DFT results

| compound | symmetry | system | method | cell volume per atom [Å³ per atom] |
|---|---|---|---|---|
| BaTiMnSb2O | No. 47 | - | DFT-r2SCAN | 23.0 |
| CaLaPdCu | No. 216 | - | DFT-HSE06 | 23.8 |
| ScPdCuSn | No. 216 | - | MS-PBEl | 16.9 |
| TlHfS2Cl | No. 11 | uniaxial strain ∥ [010]: -1.5% | DFT-PBEsol | 25.3 |